Simulation summary

1T-silicon ditelluride, Cl replacing Te, 1/18 substitution; r2SCAN+D3(BJ); substitution energy E_sub -1.3 eV